Calculated properties

ordered Mg0.25Cd0.25Hg0.25Zn0.25Te (#6) / PBEsol+D3(BJ) (remark: doubtful: it includes the strain energy of another functional's geometry) / energy of mixing from MgCd2ZnTe4 and MgHg2ZnTe4 in the Pmm2 structure 0.358 meV/atom